Simulation summary

When an unsupported 8-cation-layer (101) slab cleaved from ferroelectric o-HfO$_{2}$ (Pca21) (polar axis c, with 3 H2O taken up on each face and 1 × (H⁺ taken off on the positive face and H⁺ added on the negative face) per 36 Å² cell) is calculated with r2SCAN+rVV10 (remark: not checked against measurements), the tensile surface stress along the 5.01 Å in-plane lattice vector (compression negative) is -0.51 N/m, the surface stress perpendicular to the 5.01 Å cell edge (tensile positive) is 0.40 N/m and the unsigned shear surface stress along the cell's 5.01 Å side is 0.56 N/m.